Calculated properties

scheelite-type dysprosium vanadate, at 600 K by r²SCAN → percentage ratio of third-order to harmonic forces under classical thermal sampling 20, percentage contribution of four-phonon processes to the scattering of heat-carrying phonons 6, tunnelling contribution as a percentage of thermal conductivity 15
anti-CdCl2-type diyttrium carbide, at 300 K by r2SCAN+rVV10 → percentage ratio of third-order to harmonic forces under classical thermal sampling 17, percentage contribution of four-phonon processes to the scattering of heat-carrying phonons 4, tunnelling contribution as a percentage of thermal conductivity 0.00
Ba2NdSbO6 (R-3), at 300 K by r²SCAN → percentage ratio of third-order to harmonic forces under classical thermal sampling 14, percentage contribution of four-phonon processes to the scattering of heat-carrying phonons 26, tunnelling contribution as a percentage of thermal conductivity 26
SrMgSi (Pnma), at 300 K by r²SCAN → percentage ratio of third-order to harmonic forces under classical thermal sampling 18, percentage contribution of four-phonon processes to the scattering of heat-carrying phonons 5, tunnelling contribution as a percentage of thermal conductivity 4
Gd2WO6 (P2_12_12_1), at 600 K by r²SCAN → percentage ratio of third-order to harmonic forces under classical thermal sampling 21, percentage contribution of four-phonon processes to the scattering of heat-carrying phonons 8, tunnelling contribution as a percentage of thermal conductivity 32
Sr2Ca2As2O (I4/mmm), at 600 K by r2SCAN+rVV10 → percentage ratio of third-order to harmonic forces under classical thermal sampling 21, percentage contribution of four-phonon processes to the scattering of heat-carrying phonons 18, tunnelling contribution as a percentage of thermal conductivity 9
K4BeAs2 (R-3m), at 300 K by r2SCAN+rVV10 → percentage ratio of third-order to harmonic forces under classical thermal sampling 24, percentage contribution of four-phonon processes to the scattering of heat-carrying phonons 13, tunnelling contribution as a percentage of thermal conductivity 9
CoGeRuO6 (P-31c), at 600 K by r2SCAN+U → percentage ratio of third-order to harmonic forces under classical thermal sampling 21, percentage contribution of four-phonon processes to the scattering of heat-carrying phonons 7, tunnelling contribution as a percentage of thermal conductivity 12
C49-titanium disilicide, at 300 K by r²SCAN → percentage ratio of third-order to harmonic forces under classical thermal sampling 14, percentage contribution of four-phonon processes to the scattering of heat-carrying phonons 9, tunnelling contribution as a percentage of thermal conductivity 1
Ba3Mg2Sb4 (C2/m), at 300 K by r2SCAN+rVV10 → percentage ratio of third-order to harmonic forces under classical thermal sampling 21, percentage contribution of four-phonon processes to the scattering of heat-carrying phonons 12, tunnelling contribution as a percentage of thermal conductivity 4
tau7-Fe2Al3Si3, at 300 K by r²SCAN → percentage ratio of third-order to harmonic forces under classical thermal sampling 14, percentage contribution of four-phonon processes to the scattering of heat-carrying phonons 11, tunnelling contribution as a percentage of thermal conductivity 34
Y2Pd2O5 (P4_2/m), at 300 K by r²SCAN → percentage ratio of third-order to harmonic forces under classical thermal sampling 16, percentage contribution of four-phonon processes to the scattering of heat-carrying phonons 8, tunnelling contribution as a percentage of thermal conductivity 6